Compound & Symmetry & Case & Functional & Remark & Result \\
\hline
SiO$_2$/Si(001) stack (structure 2) & - & O atom (bonded to 1 H at 0.96 Å and 1 Si at 1.61 Å with an angle of 124°; 3.3 Å into the amorphous SiO2 from the interface) in a stack & PBEsol ΔSCF on HSE06 geometries & atoms' shifts narrowly missed their lab check; one small model of the interface & O 1s binding energy shift relative to the average inside the amorphous SiO$_2$ -0.21 eV; initial-state (IS) term of the O 1s core-level shift (CLS) with the mean line inside the amorphous SiO$_2$ taken as zero -0.38 eV; final-state screening component of the O 1s XPS shift from the mean line in the bulk-like region of the amorphous SiO$_2$ 0.17 eV \\
amorphous In-Ga-Zn oxide (In:Ga:Zn = 4:2:3) & - & In atom (bonded to 4 O at 1.98 to 2.12 Å), defect-free, quenched sample 2 & LAK on r2SCAN geometries & such values missed their lab check, which had only other elements; a learned potential made the glass & quadrupole coupling constant C_Q of ¹¹⁵In -352 MHz \\
(0001) surface of GaN, three quarters of its topmost gallium atoms capped by OH and the remainder by H$_2$O, after exchanging 8.6 OH per square nanometer for fluorine & - & 1.05 nm² cell & HSE06//r2SCAN+rVV10 & the polar slab has an unscreened field; the starting surface has a lower form & VBM of the upper half of the slab vs. vacuum -8.92 eV; CBM of the slab's upper half vs. vacuum -4.69 eV \\
2H-WSe$_2$ & P6$_3$/mmc, hexagonal & complex of an O-for-Se substitution and the H interstitial (O$_{\mathrm{Se}}$–H$_{\mathrm{i}}$), 2H polytype, at the measured lattice, charge +1 & DFT-r2SCAN & - & W Bader charge averaged over 3 atoms located 2.5 Å from the center of the defect 1.20 e; Se Bader charge averaged over 6 atoms located 3.2 Å from the center of the defect -0.55 e; atoms-in-molecules (AIM) charge of one selenium atom 3.3 Å from the defect's center -0.53 e; Se Bader charge averaged over 3 atoms located 3.7 Å from the center of the defect -0.57 e; atoms-in-molecules (AIM) charge of one tungsten atom 4.1 Å from the defect's center 1.09 e; Se Bader charge averaged over 4 atoms located 4.6 Å from the center of the defect -0.52 e \\